Calculated properties

a-SiO2 with 4.1 surface OH sites per nm², band of the symmetric N-C stretch of CH3 bonded to N (one mode per cell) at the reacting site before the step O-H* + (O)2Hf(C5H5)(NMe2)* → (O)3Hf(C5H5)* + HNMe2 (earlier: HfCp(NMe2)3 binds at O-H and loses NMe2 as HNMe2, then the grafted group loses NMe2 as HNMe2 to another O-H), cell covering 1.5 square nanometres
functional: r2SCAN+rVV10
remark: not checked against measurements; one small patch, and a learned potential made the glass
per-cell infrared absorption intensity for light polarized normal to the surface: 5.3 km/mol